DFT results

At the DFT-HSE06 level, S substituting for Se in Y2Ga2Se (R-3m) (1 in 7) shows a DOS within ~0.4 eV of E<sub>F</sub> of 0.188 states/eV per atom. At the SevenNet-0 (machine-learned potential) level, the Va<sub>Cd</sub><sup>0</sup> defect (site 1 of 6) in Cd<sub>6</sub>ZnS<sub>2</sub>Se<sub>5</sub> (No. 160) (42-atom cell, from the pure elements) shows a defect formation energy of 2.71 eV. At the r2SCAN+SOC level, FrAsH (No. 12) shows a harmonic mean of the directional hole effective masses of 0.653 mₑ. According to HISS+SOC, a (110) slab of potassium sodium antimonide (KNa<sub>2</sub>Sb) (about 8 Å thick) has a computed bandgap of 0.69 eV. At the rev-vdW-DF2 level, intermetallic Rh<sub>2</sub>Co<sub>3</sub>Ni (No. 156) shows a DOS within ~0.2 eV of E<sub>F</sub> of 1.238 states/eV per atom, a degree of spin polarisation around E<sub>F</sub> of -21.15 % and a maximum site-projected spin moment of 1.698 Bohr magnetons. According to DFT-HSE06, a (100) slab of intermetallic SrMgPd (about 8 Å thick) has a computed bandgap of 0.00 eV. According to PET-OMat-S (machine-learned potential), intermetallic Mg<sub>2</sub>AuSn (No. 123) has an elastic constant C<sub>44</sub> of 5.33 GPa, a ν<sub>VRH</sub> of 0.409, an aggregate compressional wave velocity V<sub>P</sub> of 3.044 km s⁻¹, a v<sub>t</sub> (polycrystal) of 1.193 km s⁻¹ and a θ<sub>D</sub>^el of 145.7 K. According to DFT-PBEsol, lithium yttrium copper phosphide (LiYCu<sub>2</sub>P<sub>2</sub>) (No. 164) has a volume per atom of 14.5 Å^3/atom.